Within HSE, a C dangling bond (backed by three Si, a C adatom over a second-layer C) near the interface of SiO2 on the polar faces of 4H-SiC (model 2) (0.4 Å into the a-SiO2 from interface 1, (0001) Si face of 4H-SiC in contact with SiO2) (remark: one site in one model) is found to have a spin-only total magnetic moment of the supercell, charge state 0 of 1 μB, a d(C–Si), shortest bond of the C atom, q = 0 of 1.987 angstrom, an IAO atomic charge of C for the defect in charge state 0 of -0.68 e and a peak single-atom spin from Hirshfeld population analysis, on C, in the 0 charge state of 0.69 μB.
a regular Si-Si bond + Cl near the SiO2/Si(001) interface (model 2) (z = 1.9 Å into Si, with z = 0 at interface 1) was studied in HSE (remark: one site in one model; the passivant doesn't stay bonded at the defect), where its spin-only total magnetic moment of the supercell, charge state -1 equals 0.00 μB and its IAO atomic charge of Cl for the defect in charge state -1 equals -0.54 e.
oxygen interstitial close to the amorphous SiO2/amorphous InGaZnO4 interface (z = 3.0 Å into a-InGaZnO4 (z = 0 at interface 2), bonding neighbors: q = +1, 1 In + 1 O, and q = -2, 3 In) was studied in HSE (remark: one site in one model; its depth differs with its charge), where its spin-only total magnetic moment of the supercell, charge state -2 equals 0.00 μB, its d(O–In), shortest bond of the O atom, q = -2 equals 2.028 angstrom and its IAO atomic charge of O for the defect in charge state -2 equals -0.84 e.